Simulation summary

| Formula | Symmetry | Case | Theory | Remark | Maximum zone-center phonon frequency (no LO-TO splitting) [1/cm] |
|---|---|---|---|---|---|
| Ge2TeSe4S2 | C2 | -2% uniaxial strain along [010] | r2SCAN+rVV10 | without LO-TO splitting | 324 |